{"formula": "AuCu₂GaS₄", "sg": "I-42m, No. 121", "case": "+2% (001) biaxial strain", "xc": "PBEsol", "density of states within about 0.2 eV of the Fermi level [states/eV per atom]": 0.631, "energy relative to the unstrained cell [meV/atom]": 2.927, "mean in-plane stress, positive in tension [GPa]": 1.254}